Task: estimate the DD-RSH-CAM with spin-orbit coupling result for Ti3Zn2O8 (P2_1/c).
Answer: calculated band-gap energy 6.29 eV

Q: What does r²SCAN+U give for V2LuLaO6 (P2_1)?
A: The calculated band-gap energy is 1.08 eV.

Task: estimate the r²SCAN+U result for Mo2Mg5O8 (P-3).
Answer: formation energy -2.66 eV per atom

Task: estimate the r²SCAN+U result for NiCoO3 (R3).
Answer: formation energy -1.04 eV per atom

Task: estimate the DFT (r2SCAN) result for Ba3Sc2P4 (R-3m).
Answer: volume per atom 33.6 Å3/atom

Q: What does r²SCAN+U give for VTiO4 (P2_1)?
A: The bulk modulus K is 218 GPa.

Task: estimate the DFT (r2SCAN) result for PdZnBa2O4 (C2/c).
Answer: volume per atom 16.4 Å3/atom

Q: What does DFT (r2SCAN) give for La3BaAs3S (P4/nmm)?
A: The formation energy is -1.97 eV per atom.

Q: What does r²SCAN+rVV10 give for HfGa2ZnS6 (C2)?
A: The D_calc is 4.43 g cm⁻³, the energy relative to competing phases is 28 meV per atom and the crystal binding energy relative to isolated atoms is 4.43 eV per atom.

Q: What does hybrid DFT (HSE06) give for SiSe2O6 (P6_3mc)?
A: The calculated direct gap E_g^dir is 5.65 eV.

Task: estimate the DFT (r2SCAN) result for Cu2MoO3 (P-1).
Answer: formation energy -1.34 eV per atom

Task: estimate the DFT (r2SCAN) result for TiPdO4(310) surface (I4_1md).
Answer: surface formation energy 1.40 J m⁻²

Task: estimate the derived from G0W0@HSE06 result for Cs4Cd5PdS8 (C2) (start: HSE06).
Answer: one-shot GW bandgap correction ΔE_g on top of HSE06 0.77 eV

Q: What does a test of r²SCAN+U's magnetic order (no splitting calculated) give for Ag2Mn3P4O14 (P-1)?
A: The HSE06 mean altermagnetic band splitting is 0.000 eV.

Task: estimate the r²SCAN+rVV10 result for WSb2Se5 (P1).
Answer: calculated direct gap E_g^dir 0.16 eV

Q: What does r²SCAN+U+rVV10 give for ZrFeF7 (Cmme)?
A: The volume per atom is 12.1 Å3/atom.